Simulation summary

* B1 MgO, substitutional Zr on the Mg site, 1×10²⁰ cm⁻³ of defects in the +2 charge state, neglecting phonon-carrier scattering: r2SCAN + T-matrix and Boltzmann transport (remark: this method missed its lab check on dopants that give free carriers; the defect's scattering is probably a little low) average inverse phonon lifetime due to defects at 2 THz 0.65 ns⁻¹, average inverse phonon lifetime due to defects at 3 THz 4.1 ns⁻¹, average inverse phonon lifetime due to defects at 4 THz 27 ns⁻¹, average inverse phonon lifetime due to defects at 6 THz 180 ns⁻¹, average inverse phonon lifetime due to defects at 8 THz 100 ns⁻¹, average inverse phonon lifetime due to defects at 12 THz 190 ns⁻¹
* β-Si3N4 (space group P63/m), interstitial Fe, charge +1, 3 unpaired electrons, no free-carrier scattering, 1e20 defects/cm³: PBEsol (partly with r2SCAN force constants) + T-matrix and Boltzmann transport (remark: the same calculation in r2SCAN missed its lab check on dopants that give free carriers; the defect's scattering is probably a little low; leaves out scattering by the defect's spin or reorientation; this method makes the pure crystal's conductivity far too high) average inverse phonon lifetime due to defects at 2 THz 1.1 ns⁻¹, average inverse phonon lifetime due to defects at 3 THz 15 ns⁻¹, average inverse phonon lifetime due to defects at 4 THz 150 ns⁻¹, average inverse phonon lifetime due to defects at 6 THz 11 ns⁻¹, average inverse phonon lifetime due to defects at 8 THz 29 ns⁻¹, average inverse phonon lifetime due to defects at 12 THz 34 ns⁻¹
* zinc-blende InP (space group F-43m), Ge on In's site, charge +1, no free-carrier scattering, 1e20 defects/cm³: HSE06 (partly with r2SCAN force constants) + T-matrix and Boltzmann transport (remark: the same calculation in r2SCAN missed its lab check on dopants that give free carriers; the defect's scattering is probably a little low) average inverse phonon lifetime due to defects at 0.5 THz 0.015 ns⁻¹, average inverse phonon lifetime due to defects at 1 THz 0.34 ns⁻¹, average inverse phonon lifetime due to defects at 1.5 THz 3.6 ns⁻¹, average inverse phonon lifetime due to defects at 2 THz 20 ns⁻¹, average inverse phonon lifetime due to defects at 3 THz 70 ns⁻¹
* α-Ga₂O₃ (space group R3̄c, no. 167), substitutional Ge on the Ga site, 1×10²⁰ cm⁻³ of defects in the +1 charge state, neglecting phonon-carrier scattering: HSE06 (partly with r2SCAN force constants) + T-matrix and Boltzmann transport (remark: the same calculation in r2SCAN missed its lab check on dopants that give free carriers; the defect's scattering is probably a little low) average inverse phonon lifetime due to defects at 1.5 THz 0.091 ns⁻¹, average inverse phonon lifetime due to defects at 2 THz 0.45 ns⁻¹, average inverse phonon lifetime due to defects at 3 THz 5.4 ns⁻¹, average inverse phonon lifetime due to defects at 4 THz 24 ns⁻¹, average inverse phonon lifetime due to defects at 6 THz 15 ns⁻¹, average inverse phonon lifetime due to defects at 8 THz 40 ns⁻¹